| Compound | System | Theory | Remark | O 1s BE shift (initial state only) vs. mean O BE of the defect-free film [eV] | Initial-state O 1s core-level binding energy shift relative to the same atom in the defect-free structure [eV] |
|---|---|---|---|---|---|
| low-density amorphous InGaZnO4 (4.75 g/cm³) | O atom (bonded to 2 Ga and 2 Zn; 2.82 Å from the defect) at an O vacancy holding one H (charge -1; as H on metal; the missing O was bonded to 1 In, 1 Ga and 1 Zn; nearest metals In at 2.0 Å, Zn at 2.0 Å, Ga at 2.0 Å, Ga at 3.0 Å and Zn at 3.7 Å) | r²SCAN | not checked against measurements; a learned potential made the glass; it may ionize in a larger cell; metals trap two of the electrons, and in HSE06 such forms are almost never as stable as charge +1; without the cell's charged background, about 0.2 eV higher per unit of positive charge; with the core hole its sign may differ | 0.06 | -0.01 |